DFT results

Formula  Case  Functional  Remark  Energy of adsorption, negative when adsorption is favorable [eV]
AlCl3 adsorbed on the bare (10-10) facet of Ru  molecular adsorption, coverage 1.09 nm⁻²  vdW-DF2  the same calculation in r2SCAN+rVV10 missed its lab check; counts from the monomer, though the vapour can be largely dimers  -2.05